{"compound": "Cs2PoAt6", "space_group": "Fm-3m", "system": "(111) facet, slab thickness = 13.8 Å", "method": "optB88-vdW", "ionization energy [eV]": 5.59}
{"compound": "La2NiTiO6", "space_group": "R-3", "system": "(11-20) surface, 11.1 Å film", "method": "r2SCAN meta-GGA", "remark": "not the ground state", "ionization energy [eV]": 5.33}
{"compound": "Ga4NP2Sb", "space_group": "P3m1", "system": "(11-20) facet, slab thickness = 5.7 Å", "method": "r²SCAN+D3(BJ)-ATM", "ionization energy [eV]": 5.22}
{"compound": "Sr2CaI6", "system": "point defect Se_I (next to 2 Ca and 1 Sr) in a sheet, 1-in-18 replacement", "method": "DFT (PBEsol)", "ionization energy [eV]": 6.12}